cubic AuIn intermetallic in Fm-3m was studied in PBE, where its near-Fermi-level density of states (DOS, window half-width ≈ 0.2 eV) equals 0.350 states/eV per atom, its isotropic shear modulus μ (Hill approximation) equals 9.21 GPa, its E_Hill equals 26.31 GPa, its total-energy difference E − E_P4/mmm equals -56.50 meV/atom and its Poisson's ratio from the Hill-averaged bulk and shear moduli equals 0.428.

Ni4SiGe3 in Pm (-2.25% biaxial strain in the (010) plane) was studied in PBE, where its near-Fermi-level density of states (DOS, window half-width ≈ 0.2 eV) equals 0.264 states/eV per atom.

Within PBE, hexagonal Ni2Ga intermetallic in P6_3/mmc (remark: doubtful) is found to have a near-Fermi-level density of states (DOS, window half-width ≈ 0.2 eV) of 0.482 states/eV per atom.

CdI2-type PdTe2 (-0.8% equibiaxial strain in (0001)) was studied in PBE, where its near-Fermi-level density of states (DOS, window half-width ≈ 0.2 eV) equals 0.487 states/eV per atom, its ⟨vF⟩ equals 6.619 10⁵ m/s, its strain energy per atom equals 1.179 meV/atom and its half-trace of the in-plane stress tensor (compression negative) equals -0.903 GPa.

Within optB88-vdW, tetragonal VWGe2Si2 in P4/mmm (+1% equibiaxial strain in (001)) is found to have a near-Fermi-level density of states (DOS, window half-width ≈ 0.2 eV) of 0.373 states/eV per atom, a strain energy per atom of 3.043 meV/atom and a half-trace of the in-plane stress tensor (compression negative) of 3.290 GPa.

InAgTe2 in P-421m (+4.5% biaxial strain in the (100) plane) was studied in vdW-DF-cx (remark: doubtful), where its near-Fermi-level density of states (DOS, window half-width ≈ 0.2 eV) equals 0.285 states/eV per atom.

trigonal Co2Pd2SiGe in P3m1 (-0.75% strain applied along the [0001] axis) was studied in LDA, where its near-Fermi-level density of states (DOS, window half-width ≈ 0.2 eV) equals 0.658 states/eV per atom.

Within LDA, tetragonal IrCuAl2 intermetallic in P4/mmm is found to have a near-Fermi-level density of states (DOS, window half-width ≈ 0.2 eV) of 0.364 states/eV per atom and a ⟨vF⟩ of 6.932 10⁵ m/s.

PdNiSi in Amm2 was studied in PBE, where its near-Fermi-level density of states (DOS, window half-width ≈ 0.2 eV) equals 0.252 states/eV per atom.

Within PBE, trigonal Ta2Nb2CN3 in P3m1 is found to have a near-Fermi-level density of states (DOS, window half-width ≈ 0.2 eV) of 0.263 states/eV per atom.

hexagonal iron gallium antimonide Fe6GaSb in P-6m2 (ferromagnetic) was studied in LDA, where its near-Fermi-level density of states (DOS, window half-width ≈ 0.2 eV) equals 0.855 states/eV per atom, its spin polarization ratio near the Fermi energy equals -29.29 % and its max. atomic spin moment ms equals 2.146 Bohr magnetons.

trigonal Ru4Ir intermetallic in P-3m1 (-1.5% [0001] uniaxial strain, lateral dimensions fixed) was studied in PBE, where its near-Fermi-level density of states (DOS, window half-width ≈ 0.2 eV) equals 0.812 states/eV per atom, its strain energy per atom equals 6.874 meV/atom and its uniaxial stress (+ tensile, − compressive) equals -10.44 GPa.

Within PBE+D3(BJ), GaB3N3As in Pmm2 is found to have a near-Fermi-level density of states (DOS, window half-width ≈ 0.2 eV) of 0.165 states/eV per atom.

orthorhombic Ag3Sn (-1.6% strain applied along the [001] axis) was studied in r2SCAN+rVV10, where its near-Fermi-level density of states (DOS, window half-width ≈ 0.2 eV) equals 0.263 states/eV per atom.

hexagonal titanium niobium aluminum carbide TiNbAlC in P-6m2 (+1% strain applied along the [0001] axis) was studied in RPBE, where its near-Fermi-level density of states (DOS, window half-width ≈ 0.2 eV) equals 0.343 states/eV per atom.

monoclinic AgAsPCl in Pm (at 1.5 gigapascals) was studied in PBE (remark: doubtful), where its near-Fermi-level density of states (DOS, window half-width ≈ 0.2 eV) equals 0.249 states/eV per atom.

Within r2SCAN, orthorhombic nickel silicide NiSi in Pmmn is found to have a near-Fermi-level density of states (DOS, window half-width ≈ 0.2 eV) of 0.258 states/eV per atom, a ⟨vF⟩ of 6.172 10⁵ m/s, an isotropic shear modulus μ (Hill approximation) of 78.08 GPa, an E_Hill of 205.2 GPa, a Poisson's ratio from the Hill-averaged bulk and shear moduli of 0.314 and a polycrystalline P-wave velocity of 6.724 km/s. Experimentally, NiSi (Pnma) has a Young's modulus of 132 GPa (average in polycrystalline thin film).

Within rSCAN, L10 NiCu (+1% strain applied along the [110] axis) (remark: doubtful) is found to have a near-Fermi-level density of states (DOS, window half-width ≈ 0.2 eV) of 0.980 states/eV per atom.

orthorhombic PtPb4 intermetallic in Ccce (same cell size and shape as PtSn4) was studied in PBEsol, where its near-Fermi-level density of states (DOS, window half-width ≈ 0.2 eV) equals 0.377 states/eV per atom.

Within PBEsol, Ru3Sb4 in C2/m (+0.75% uniaxial strain along [010]) is found to have a near-Fermi-level density of states (DOS, window half-width ≈ 0.2 eV) of 0.578 states/eV per atom, a strain energy per atom of 0.389 meV/atom and a uniaxial stress (+ tensile, − compressive) of 0.843 GPa.

tetragonal copper tin oxide CuSn3O4 in P4mm (-0.8% equibiaxial strain in (001)) was studied in PBEsol+D3(BJ), where its near-Fermi-level density of states (DOS, window half-width ≈ 0.2 eV) equals 0.207 states/eV per atom.

Within r2SCAN, W2Ta3 in Fmmm (-1% uniaxial strain along [100]) is found to have a near-Fermi-level density of states (DOS, window half-width ≈ 0.2 eV) of 0.830 states/eV per atom, a strain energy per atom of 1.309 meV/atom and a uniaxial stress (+ tensile, − compressive) of -2.615 GPa.

Within PBE+D3(BJ), hexagonal In2NP in P-6m2 (remark: doubtful) is found to have a near-Fermi-level density of states (DOS, window half-width ≈ 0.2 eV) of 0.189 states/eV per atom.

Within LDA, PbSi3C in C2/m (at 4 GPa) is found to have a near-Fermi-level density of states (DOS, window half-width ≈ 0.2 eV) of 0.220 states/eV per atom.

Within PBEsol, monoclinic potassium iron cobalt selenide K2FeCoSe4 in C2 (+2.4% equibiaxial strain in (001)) is found to have a near-Fermi-level density of states (DOS, window half-width ≈ 0.2 eV) of 0.490 states/eV per atom, a spin polarization ratio near the Fermi energy of 87.40 % and a max. atomic spin moment ms of 2.700 Bohr magnetons.

A15 Cr3Ir (+0.8% strain applied along the [110] axis) was studied in r2SCAN, where its near-Fermi-level density of states (DOS, window half-width ≈ 0.2 eV) equals 1.437 states/eV per atom, its strain energy per atom equals 0.665 meV/atom and its uniaxial stress (+ tensile, − compressive) equals 2.163 GPa.

monoclinic SnSi3C2Ge2 in Cm (-2% strain applied along the [001] axis) was studied in PBEsol, where its near-Fermi-level density of states (DOS, window half-width ≈ 0.2 eV) equals 0.086 states/eV per atom, its strain energy per atom equals 3.872 meV/atom and its uniaxial stress (+ tensile, − compressive) equals -3.744 GPa.

TaSiC2 in P-4m2 was studied in PBEsol, where its near-Fermi-level density of states (DOS, window half-width ≈ 0.2 eV) equals 0.507 states/eV per atom and its ⟨vF⟩ equals 4.174 10⁵ m/s.

Within MS2, monoclinic Ta2PSbS2 in Cm is found to have a near-Fermi-level density of states (DOS, window half-width ≈ 0.2 eV) of 0.332 states/eV per atom.

Within LDA (VWN), cubic DyPtBi intermetallic in F-43m is found to have a near-Fermi-level density of states (DOS, window half-width ≈ 0.2 eV) of 3.597 states/eV per atom, a ⟨vF⟩ of 0.454 10⁵ m/s, a spin polarization ratio near the Fermi energy of -94.18 % and a max. atomic spin moment ms of 4.749 Bohr magnetons.

Within PBE, rhombohedral Li2RhPtGa4 intermetallic in R-3m (+2% equibiaxial strain in (0001)) is found to have a near-Fermi-level density of states (DOS, window half-width ≈ 0.2 eV) of 0.329 states/eV per atom, a strain energy per atom of 7.062 meV/atom and a half-trace of the in-plane stress tensor (compression negative) of 3.873 GPa.

tetragonal sodium yttrium lead oxide NaYPb2O6 in P4/mmm was studied in PBEsol (remark: doubtful), where its near-Fermi-level density of states (DOS, window half-width ≈ 0.2 eV) equals 0.058 states/eV per atom.